Computed values

AgSbSe2 (space group Pnma), 121Sb Mössbauer spectrum by r2SCAN+rVV10 => chemical isomer shift of antimony with respect to InSb -5.38 mm/s, quadrupole coupling eQV_zz at the Sb site 8.87 mm/s, main component Vzz of the EFG tensor at Sb -20.2 ×10²¹ V/m², asymmetry parameter η of the Sb EFG tensor 0.05
AsSbSc₂Ti₂ (space group I4mm), 121Sb Mössbauer spectrum by r2SCAN meta-GGA => chemical isomer shift of antimony with respect to InSb 2.13 mm/s, quadrupole coupling eQV_zz at the Sb site -2.00 mm/s, main component Vzz of the EFG tensor at Sb 4.56 ×10²¹ V/m², asymmetry parameter η of the Sb EFG tensor 0.12
CoSbS (space group Pbca), 121Sb Mössbauer spectrum by r2SCAN meta-GGA => chemical isomer shift of antimony with respect to InSb -0.68 mm/s, quadrupole coupling eQV_zz at the Sb site -16.26 mm/s, main component Vzz of the EFG tensor at Sb 37.1 ×10²¹ V/m², asymmetry parameter η of the Sb EFG tensor 0.16
O₆SbSn₂ (space group P4₂/mnm), 121Sb Mössbauer spectrum by r2SCAN meta-GGA => chemical isomer shift of antimony with respect to InSb -0.65 mm/s, quadrupole coupling eQV_zz at the Sb site -2.00 mm/s, main component Vzz of the EFG tensor at Sb 4.56 ×10²¹ V/m², asymmetry parameter η of the Sb EFG tensor 0.58